Computed values

the RPA on a reaction (on r2SCAN's orbitals) gives rock salt scandium monoantimonide (reaction: uptake_H2) a RPA energy release (−ΔE) for the H2 uptake reaction of 0.03 eV per molecule.